Simulation summary

Formula; Space group; Theory; Result
CuPd₈; I4/mmm, #139; r²SCAN; "real part of the relative permittivity at 633 nm -17; imaginary part of the dielectric function at 633 nm 19"
Ge₂IrLaPd; P4/nmm, #129; r²SCAN; "principal component of the electric field gradient at the lanthanum site 1.16 ×10²¹ V/m²; La-site field-gradient asymmetry parameter 0.00; La quadrupolar coupling constant C_Q (absolute value) 5.76 MHz; highest pure quadrupole resonance frequency of lanthanum 1.23 MHz; principal component of the electric field gradient at the palladium site -1.63 ×10²¹ V/m²; Pd-site field-gradient asymmetry parameter 0.00"
PTO (PbTiO₃); C2/m, #12; r2SCAN+rVV10; "hole DOS mass m_dh 8.8 m_e; 300 K effective density of valence-band states N_V 6.5e+20 cm^-3; energy separation ΔE to the next valence band 0.31 eV"
BiHg4S2Cl5; P21; r2SCAN+rVV10; "linear pressure coefficient of E_g -5.4 meV/GPa; calculated volume deformation potential of the band gap a_V 0.13 eV; hydrostatic bulk modulus 23.9 GPa"
Ga₄Ir₃Pd; P4/mmm, #123; r²SCAN; "plasma energy ħω_p 4.96 eV; v_F,rms 5.74 ×10⁵ m/s; product of resistivity and mean free path 12.8 ×10⁻¹⁶ Ω m²; min. plasma freq. 4.45 eV; Drude plasma energy (maximum over directions) 5.19 eV; resistivity × MFP along the best axis 11.6 ×10⁻¹⁶ Ω m²"
Ga₂PtRh₃; Pmc2₁, #26; r²SCAN; "d_NN(Rh–Ga) 2.52 angstrom; d_NN(Pt–Ga) 2.57 angstrom"
SrMg4Pt2; P42/mnm; r²SCAN; "stiffness coefficient c11 89.7 GPa; stiffness coefficient c12 44.7 GPa; stiffness coefficient c13 53.1 GPa; stiffness coefficient c33 106 GPa; stiffness coefficient c44 34.5 GPa; stiffness coefficient c66 25.2 GPa"
Pd₂SnY₂; Cmmm, #65; r²SCAN; cell volume per atom 22.3 Å³ per atom